PBE+D3(BJ) gives trigonal CdGa2SnO6 in P-3m1 ((0001) biaxial strain, ε = +1%) a total energy per atom referenced to zero strain of 1.179 meV atom⁻¹ and an average of the two in-plane principal stresses (tension taken as positive) of 1.284 GPa.
MACE-MPA-0 (machine-learned potential) gives an ultrathin sheet of HfSTe (+1% equibiaxial in-plane strain) a total energy per atom referenced to zero strain of 1.602 meV atom⁻¹ and a mean in-plane 2D stress (positive = tensile) of 0.597 N/m.